DFT results

bare TiN(100) surface, reaction Ru(tmm)(CO)3 → RuC7H6O3* (in which its C bonds to the surface's N; Ru(tmm)(CO)3 = tricarbonyl(trimethylenemethane)ruthenium), A = 1.16 nm² per cell | r2SCAN+rVV10 | C–N separation at the saddle point for the bond that forms 1.85 Å | lower bound on the imaginary frequency along the reaction coordinate at the transition state 265 1/cm